Computed values

[HSE06 hybrid DFT] cubic BaSr3O4 (space group No. 221), biaxially strained by +2% in the (001) plane (remark: without LO-TO splitting): ω_max(Γ) = 315 cm^-1
[r2SCAN meta-GGA] LiCdPTe4 (space group I-4): formation energy = -0.31 eV/atom
[optB88-vdW] monoclinic Ti2TaCu3 (space group No. 10), cell parameters taken from Ti2TaAl3: density of electronic states g(E) within roughly 0.2 eV on either side of the Fermi level = 1.190 states/eV per atom
[HLE17] rhombohedral InGaF6 (space group No. 148) (remark: doubtful): m_h* (harmonic average over directions) = 8.197 m_e
[r2SCAN meta-GGA] LiAg3TiS4 (space group P-43m): average high-frequency dielectric constant = 5.338, polarization-averaged long-wavelength refractive index = 2.311, Δn (n_e − n_o) = 0.000
[HISS] Ca2ZnNiRu (space group Cm): magnetization M = 0.32 μB/atom
[HISS] monoclinic GeSnS2Se2 (space group No. 8), cell parameters taken from ZrSnS2Se2: computed lowest direct bandgap = 1.484 eV
[r2SCAN meta-GGA] monoclinic Ag3Al2GaO6 (space group No. 12): formation energy = -1.93 eV/atom
[HSE06 hybrid DFT] CsRb2BiF6 (space group R3): computed band gap = 6.24 eV
[WC] trigonal Pd9CdIn2 (space group No. 164): density of electronic states g(E) within roughly 0.4 eV on either side of the Fermi level = 0.856 states/eV per atom
[r2SCAN meta-GGA] CaB2HfO6 (space group R-3c), -1.2% biaxial strain in the (0001) plane: lattice parameter a = 4.843 angstrom, c-axis lattice parameter = 33.11 angstrom, ρ_calc = 4.981 g/cm3, average nearest-neighbor distance ⟨d_NN⟩ = 1.544 angstrom, minimum distance from B to its nearest neighbors = 1.372 angstrom, d_max from B to its first coordination shell = 1.372 angstrom
[HSE06+D3] orthorhombic SiH3Br (space group No. 36) (remark: without LO-TO splitting): ω_max(Γ) = 2289 cm^-1